Computed values

We ran r2SCAN+rVV10 on cubic PtSn2(111) on a cubic GaAs(110) substrate, lattice match 3 and found that its shortest nearest-neighbor distance across the interface is 2.58 Å and its interface dipole Δ is -0.428 eV.
We ran r2SCAN+rVV10 with HSE06 band edges on tetragonal CoPt(001)/tetragonal Cu2CdSiTe4(001) (remark: this method failed a lab check: a barrier's change between two metals on one substrate) and found that its n-type barrier height is 0.810 eV and its p-type barrier height is 0.329 eV.